Q: What does SevenNet-l3i5 (machine-learned potential) give for SnSbSe2 (space group P21/m) (-1.5% biaxial strain in the (001) plane)?
A: The energy relative to the unstrained cell is 1.079 meV/atom and the mean in-plane stress, positive in tension is -0.420 GPa.

Task: estimate the DFT-PBEsol result for HT-PtTiGe (sheared by +1.5% between the [001] and [100] axes).
Answer: energy relative to the unstrained cell 0.964 meV/atom and shear stress 1.340 GPa

Task: estimate the DFT (LDA) result for hexagonal-diamond Ge (space group P63/mmc) (under biaxial strain of +3% in the (11-20) plane).
Answer: energy relative to the unstrained cell 19.44 meV/atom and mean in-plane stress, positive in tension 4.519 GPa

Task: estimate the PET-OMAD-S+D3(BJ) (machine-learned potential) result for ordered GaTe0.25Se0.75 (space group P63mc) (under uniaxial strain of +1.5% in the [1-100] direction).
Answer: energy relative to the unstrained cell 1.304 meV/atom and uniaxial stress, positive in tension 1.145 GPa

Q: What does SevenNet-0 (machine-learned potential) give for Ga7Pt2Sc (space group I4/mmm) (+2.4% (110) biaxial strain, out-of-plane dimension fixed)?
A: The energy relative to the unstrained cell is 10.90 meV/atom and the mean in-plane stress, positive in tension is 3.874 GPa.

Q: What does DFT-PBEsol give for Ag3CoSc4 (space group P4/mmm) (under uniaxial strain of +3.6% in the [001] direction, other dimensions fixed)?
A: The energy relative to the unstrained cell is 8.212 meV/atom and the uniaxial stress, positive in tension is 4.086 GPa.

Q: What does PET-MAD-S 1.6 (machine-learned potential) give for epsilon-FeSi (under biaxial strain of -1.5% in the (110) plane)?
A: The energy relative to the unstrained cell is 6.932 meV/atom and the mean in-plane stress, positive in tension is -7.065 GPa.

Q: What does PET-OMat-S (machine-learned potential) give for ZrBaO3 (space group I4/mcm) (sheared by +2.25% between the [110] and [001] axes) (remark: doubtful)?
A: The energy relative to the unstrained cell is 2.023 meV/atom and the shear stress is 1.891 GPa.

Q: What does PET-OMat-S (machine-learned potential) give for Pd3CuSr2P4 (space group P-4m2) (under biaxial strain of +1.5% in the (001) plane)?
A: The energy relative to the unstrained cell is 3.082 meV/atom and the mean in-plane stress, positive in tension is 1.748 GPa.

Task: estimate the PET-OMAD-S+D3(BJ) (machine-learned potential) result for Ca2Al2Te5 (space group P-3m1) (-1.6% biaxial strain in the (0001) plane).
Answer: energy relative to the unstrained cell 3.094 meV/atom and mean in-plane stress, positive in tension -1.014 GPa

Q: What does DFT-r2SCAN give for ilmenite SnZnO3 (under uniaxial strain of +1% in the [0001] direction, other dimensions fixed)?
A: The energy relative to the unstrained cell is 0.692 meV/atom and the uniaxial stress, positive in tension is 2.218 GPa.

Q: What does DFT-r2SCAN give for Al5Cu2Ni2Rh (space group P4mm) (under biaxial strain of +0.5% in the (001) plane) (remark: doubtful)?
A: The energy relative to the unstrained cell is 0.341 meV/atom.

Q: What does SevenNet-l3i5 (machine-learned potential) give for Na4LiI5 (space group R-3m) (+2% biaxial strain in the (11-20) plane, other dimensions held)?
A: The energy relative to the unstrained cell is 2.903 meV/atom and the mean in-plane stress, positive in tension is 0.665 GPa.

Task: estimate the DFT-r2SCAN result for ZrNbSi2Bi2 (space group P4mm) (-1.2% uniaxial strain along [001]).
Answer: energy relative to the unstrained cell 1.204 meV/atom and uniaxial stress, positive in tension -1.557 GPa

Task: estimate the PET-OMAD-S (machine-learned potential) result for Ir2SrSi2 (space group I4/mmm) (under uniaxial strain of +1.5% in the [100] direction).
Answer: energy relative to the unstrained cell 2.568 meV/atom and uniaxial stress, positive in tension 3.076 GPa

Task: estimate the DFT-r2SCAN result for cubic PdSe2 (sheared by +5.4% between the [110] and [001] axes).
Answer: energy relative to the unstrained cell 5.247 meV/atom and shear stress 1.435 GPa

Task: estimate the DFT (LDA) result for BiSr3O6 (space group R-3) (under uniaxial strain of +1% in the [0001] direction, other dimensions fixed).
Answer: energy relative to the unstrained cell 0.476 meV/atom and uniaxial stress, positive in tension 1.006 GPa

Q: What does DFT-PBEsol give for Al3FeSc4 (space group P4/mmm) (under biaxial strain of +2.4% in the (001) plane) (remark: doubtful)?
A: The energy relative to the unstrained cell is 6.759 meV/atom.

Q: What does PET-OMat-S (machine-learned potential) give for ordered AlP0.5Sb0.5 (space group I-42d) (under uniaxial strain of -0.8% in the [100] direction)?
A: The energy relative to the unstrained cell is 0.319 meV/atom and the uniaxial stress, positive in tension is -0.519 GPa.

Q: What does PET-OMAD-S (machine-learned potential) give for Nb3Hf2Te4 (space group Cm) (sheared by +3.6% between the [001] and [010] axes)?
A: The energy relative to the unstrained cell is 5.379 meV/atom and the shear stress is 2.162 GPa.

Q: What does PET-OMAD-S (machine-learned potential) give for Al5W (space group R32) (under biaxial strain of -1% in the (10-10) plane)?
A: The energy relative to the unstrained cell is 2.961 meV/atom and the mean in-plane stress, positive in tension is -3.068 GPa.

Q: What does DFT-r2SCAN give for Mg4CaSr5Ba6 (space group C2/m) (under biaxial strain of +1% in the (010) plane) (remark: doubtful)?
A: The energy relative to the unstrained cell is 0.776 meV/atom.

Q: What does DFT-r2SCAN give for MoSr3O6 (space group C2/m) (under uniaxial strain of -2.25% in the [010] direction)?
A: The energy relative to the unstrained cell is 3.164 meV/atom and the uniaxial stress, positive in tension is -2.912 GPa.

Task: estimate the PET-OMat-S (machine-learned potential) result for Ga3AlN2As2 (space group Pm) (-1% biaxial strain in the (001) plane).
Answer: energy relative to the unstrained cell 1.947 meV/atom and mean in-plane stress, positive in tension -1.857 GPa